Calculated properties

The initial uptake of HfCl4 after the inhibitor butylphosphonic acid (100 Pa; a full layer wherever it stays) on Cu2O(100) with 5.6 bridging OH per nm² (a model of copper's native oxide) versus amorphous SiO2 with 4.1 OH per nm² (precursor at 10 Pa) was studied in transition-state theory on HSE06-D3(BJ)//r2SCAN+rVV10 (no better than guessing on published processes) (remark: r2SCAN+rVV10 missed its lab check on sticking probabilities; first steps on ideal surfaces, not a film's selectivity; one patch of a glass that a learned potential made; the slab has a lower form; this approach missed its lab check on selectivity; uptake on SiO2 may be too high; uptake on oxidised Cu may be too low), where its log₁₀ of the uptake-rate ratio of oxidized Cu to SiO$_{2}$ at 150 °C equals -53.0, its log₁₀ of the uptake-rate ratio of oxidized Cu to SiO$_{2}$ at 250 °C equals -43.6 and its log₁₀ of the uptake-rate ratio of oxidized Cu to SiO$_{2}$ at 350 °C equals -37.2.